{"compound": "orthorhombic Au4Zn", "space_group": "Imma", "method": "r2SCAN", "mass per unit volume [g/cm^3]": 13.04, "cohesive energy [eV per atom]": 2.90, "density of states at the Fermi level [per eV per atom]": 0.261}
{"compound": "orthorhombic AsCo2LaN", "space_group": "Cmcm", "method": "r2SCAN", "formation energy from the elements [eV per atom]": -0.74}
{"compound": "trigonal Ag15Mn2O3", "space_group": "P-3m1", "method": "r2SCAN", "magnetization M [μB per atom]": 0.00}
{"compound": "orthorhombic HfO2Zr2", "space_group": "Amm2", "method": "r2SCAN", "modulus of rigidity (G) [GPa]": 96.9, "modulus of elasticity [GPa]": 243}
{"compound": "hexagonal Be3IrMn2", "space_group": "P63/mmc", "method": "r2SCAN", "formation energy from the elements [eV per atom]": -0.38}
{"compound": "orthorhombic Cu3GeO5", "space_group": "Pmm2", "method": "PBEsol", "magnetization M [μB per atom]": 0.00}
{"compound": "KCl3", "space_group": "C2/m", "method": "r2SCAN", "formation energy from the elements [eV per atom]": -1.17}
{"compound": "Ag2PSe3", "space_group": "P312", "method": "HSE06", "calculated electronic band gap [eV]": 1.21}
{"compound": "orthorhombic Cr3Pt", "space_group": "Cmcm", "method": "r2SCAN", "maximum on-site magnetic moment [Bohr magnetons]": 3.05, "magnetic polarization J [T]": 0.72, "absolute spin polarisation at the Fermi level [%]": 24, "energy by which FM order is favored over the best competing order [meV per magnetic atom]": -455}
{"compound": "cotunnite-type MnF2", "space_group": "Pnma", "method": "r²SCAN+U+rVV10", "mass per unit volume [g/cm^3]": 4.84, "energy relative to competing phases [meV/atom]": 35, "observed": "MnF2 (tetragonal, P42/mnm): density = 3.98 g/cm³ (298 K)"}
{"compound": "rhombohedral F4Li6O", "space_group": "R-3m", "method": "r2SCAN", "r2SCAN electronic dielectric constant": 2.08}
{"compound": "BiInTe3", "space_group": "P3m1", "method": "DD-RSH-CAM with spin-orbit coupling", "calculated lowest direct band-to-band transition energy minus band gap in DD-RSH-CAM [eV]": 0.21}
{"compound": "monoclinic Ac2LiO6Ta", "space_group": "C2/m", "method": "r2SCAN", "calculated electronic band gap [eV]": 4.66}
{"compound": "monoclinic Ag2NbRbS4", "space_group": "C2/m", "method": "r²SCAN+rVV10", "mass per unit volume [g/cm^3]": 4.22, "cohesive energy [eV per atom]": 4.10}
{"compound": "trigonal ordered K2.5Na0.5P", "space_group": "P3m1", "method": "r²SCAN+rVV10", "magnetization M [μB per atom]": 0.00}
{"compound": "rhombohedral F6PbPd", "space_group": "R-3", "method": "HSE06", "calculated electronic band gap [eV]": 3.35}